Calculated properties

PbMgSe2 in P3m1, #156 / rSCAN (remark: doubtful: it includes the strain energy of another functional's geometry) / energy of formation -0.92 eV per atom
ReBiO4 in Cmcm, #63 / DFT-LDA / energy of formation -1.81 eV per atom
In4PAs3 in Cm / PET-MAD-S 1.6 (machine-learned potential) / energy of formation -0.38 eV per atom
Ni3SSe2 in P3m1, #156 / GGA-PBE / energy of formation -0.23 eV per atom